r2SCAN meta-GGA run on Sc5GaN6 in P2/m finished: mean distance from the Ga site to its 6 nearest neighbours = 2.209 Å
r2SCAN meta-GGA run on Sc2GaN3 in P2_1/m finished: mean distance from the Ga site to its 6 nearest neighbours = 2.181 Å
r2SCAN meta-GGA run on TiGaTa2C4 in P2/m finished: mean distance from the Ga site to its 6 nearest neighbours = 2.218 Å
r2SCAN meta-GGA run on ordered Sc0.5In0.25Ga0.25N in P2/m finished: mean distance from the Ga site to its 6 nearest neighbours = 2.213 Å
r2SCAN meta-GGA run on ordered Ga0.25Sc0.25In0.5N in Cm finished: mean distance from the Ga site to its 6 nearest neighbours = 2.201 Å
GGA-PBEsol run on ordered Ga0.5Al0.5N in P2/m finished: mean distance from the Ga site to its 6 nearest neighbours = 2.089 Å
r2SCAN meta-GGA run on wolframite-type gallium niobate finished: mean distance from the Ga site to its 6 nearest neighbours = 1.993 Å
r2SCAN+rVV10 run on GaSb3Se3Te3 in Pm finished: mean distance from the Ga site to its 6 nearest neighbours = 2.843 Å
r2SCAN meta-GGA run on Ga2S3 in R-3c, on the lattice of Sc2S3 finished: mean distance from the Ga site to its 6 nearest neighbours = 2.597 Å